Computed values

The (210) surface of Mo3Ir in Pm-3n was studied in DFT-PBEsol, where its surface energy σ equals 3.15 J m⁻².
The (010) surface of Rb2LiPO4 in Cmc21 was studied in DFT (r2SCAN), where its surface energy σ equals 0.21 J m⁻².
Within DFT (r2SCAN), a (001)-oriented surface of Ga₃Co₄Fe in No. 123 is found to have a surface energy σ of 2.27 J m⁻².
A (0001)-oriented surface of AlIrMg₂ in No. 194 was studied in DFT (r2SCAN), where its surface energy σ equals 0.91 J m⁻².
The (10-10) surface of Ti6GaSn in P-6m2 was studied in DFT-PBEsol, where its surface energy σ equals 1.89 J m⁻².
Within DFT (r2SCAN), a (012)-oriented surface of MoCeN₂ in No. 62 is found to have a surface energy σ of 1.72 J m⁻².
The (101) surface of Ni2Pd in Immm was studied in DFT (r2SCAN), where its surface energy σ equals 1.68 J m⁻².
A (100)-oriented surface of cubic strontium stannate in No. 221 was studied in r2SCAN+rVV10, where its surface energy σ equals 1.44 J m⁻².
Within DFT (r2SCAN), the (001) surface of MoPt in Pmma is found to have a surface energy σ of 2.38 J m⁻².
Within DFT (r2SCAN), a (111)-oriented surface of HfSr₂S₄ in No. 55 is found to have a surface energy σ of 0.50 J m⁻².
A (011̄2)-oriented surface of SrK₄I₆ in No. 167 was studied in r2SCAN+rVV10 (remark: perhaps lowered by a distortion), where its surface energy σ equals 0.20 J m⁻².
A (170)-oriented surface of ZnMg₄Se₅ in No. 36 was studied in r2SCAN+rVV10, where its surface energy σ equals 0.58 J m⁻².
Within DFT (r2SCAN), a (001)-oriented surface of Al₂₄WTi₇ in No. 123 is found to have a surface energy σ of 2.02 J m⁻².
A (101̄)-oriented surface of SnTiZr₂O₈ in No. 3 was studied in DFT (r2SCAN), where its surface energy σ equals 1.85 J m⁻².
Within DFT (r2SCAN), the (100) surface of TaNbO5 in Pnma is found to have a surface energy σ of 0.67 J m⁻².
Within DFT (r2SCAN), a (101)-oriented surface of lithium scandate in No. 141 is found to have a surface energy σ of 1.05 J m⁻².
Within r2SCAN+rVV10, a (111̄)-oriented surface of sodium silicide in No. 15 is found to have a surface energy σ of 0.41 J m⁻².
A (112̄0)-oriented surface of Pb₃La₅C in No. 193 was studied in DFT (r2SCAN), where its surface energy σ equals 0.83 J m⁻².
Within DFT (r2SCAN), a (112̄1)-oriented surface of In₃Ni₂Sc₃ in No. 189 (spin-restricted) is found to have a surface energy σ of 1.24 J m⁻².
A (001)-oriented surface of Cd₂HgMgTe₄ in No. 121 was studied in DFT (r2SCAN), where its surface energy σ equals 0.35 J m⁻².
A (301̄)-oriented surface of PaBi₃Y₁₂O₂₈ in No. 12 was studied in DFT (r2SCAN), where its surface energy σ equals 0.83 J m⁻².
A (21̄1̄6)-oriented surface of Ag₃YTe₃ in No. 148 was studied in DFT (r2SCAN), where its surface energy σ equals 0.34 J m⁻².
Within r2SCAN+rVV10, a (011)-oriented surface of La₅As₄Se in No. 71 is found to have a surface energy σ of 1.02 J m⁻².
Within DFT (r2SCAN), a (102)-oriented surface of AlGaZnS₄ in No. 82 is found to have a surface energy σ of 0.71 J m⁻².
A (101)-oriented surface of stannite HgCu₂SiTe₄ was studied in r2SCAN+rVV10, where its surface energy σ equals 0.49 J m⁻².
A (010)-oriented surface of RuTi₃O₈ in No. 71 was studied in DFT (r2SCAN), where its surface energy σ equals 0.80 J m⁻².
A (118)-oriented surface of Zn₂CdCa₂Se₅ in No. 119 was studied in r2SCAN+rVV10, where its surface energy σ equals 0.53 J m⁻².
A (210)-oriented surface of PdZrSi in No. 62 was studied in DFT (r2SCAN), where its surface energy σ equals 1.84 J m⁻².
Within r2SCAN+rVV10, the (001) surface of SrMg6Al2 in P4/mmm is found to have a surface energy σ of 0.91 J m⁻².
A (101̄1)-oriented surface of Fe₆ZrGe₆ in No. 191 was studied in DFT (r2SCAN), where its surface energy σ equals 1.45 J m⁻².
Within DFT (r2SCAN), the (112) surface of ThMn2Si2 in I4/mmm is found to have a surface energy σ of 1.58 J m⁻².
A (321)-oriented surface of Al₄Fe₈Tb in No. 139 was studied in DFT (r2SCAN), where its surface energy σ equals 2.01 J m⁻².